(1-ethyl-1,4-cyclohexadiene)(ethylbenzene)ruthenium adsorbed on α-cristobalite SiO2(101) with 4.9 single silanols per nm² (1.63 nm² cell) was studied in transition-state theory on optB88-vdW//r2SCAN+rVV10 (remark: not checked against measurements), where its activation energy of non-dissociative desorption at 250 °C (Arrhenius) equals 1.02 eV, its log10 k<sub>des</sub> (k<sub>des</sub> in s⁻¹) for desorption of the intact molecule at 150 °C equals 6.4, its log10 k<sub>des</sub> (k<sub>des</sub> in s⁻¹) for desorption of the intact molecule at 250 °C equals 8.8, its log10 k<sub>des</sub> (k<sub>des</sub> in s⁻¹) for desorption of the intact molecule at 350 °C equals 10.3 and its log10 k<sub>des</sub> (k<sub>des</sub> in s⁻¹) for desorption of the intact molecule at 450 °C equals 11.4.